Simulation summary

compound & symmetry & case & functional & remark & e²qQ/h of ²⁷Al [MHz] & N↑ − N↓ in the atom's Voronoi cell [electrons] \\
\hline
AlN & - & lithium atom occupying an aluminum lattice site, charge -1, spin 1/2, about C3v symmetry, nucleus: Al with 4 N at 1.87 to 1.91 Å, 1.89 Å from the atom with the most spin, mean of 3 alike & PBEsol on HSE06 geometries & - & 5.29 & -0.001 \\
alpha-Al$_{2}$O$_{3}$ & No. 167 & chromium atom occupying an aluminum lattice site, charge -1, spin 2, about C1 symmetry, nucleus: Al with 6 O at 1.85 to 1.99 Å, 3.47 Å from the atom with the most spin & DD-PBE0 on HSE06 geometries & - & -5.93 & 0.003 \\
ordered Hf$_{0.5}$Zr$_{0.5}$O$_{2}$ & No. 7 & aluminum-gallium pair ($\mathrm{Al_{Hf}}$–$\mathrm{Ga_{Hf}}$), polar orthorhombic phase, Hf and Zr in alternate (001) planes, charge -1, spin 1/2, about C1 symmetry, nucleus: Al with 6 O at 1.85 to 2.04 Å, part of the defect, 1.85 Å from the atom with the most spin & DD-PBE0 on HSE06 geometries & this charge is never the stable one & -6.19 & -0.009 \\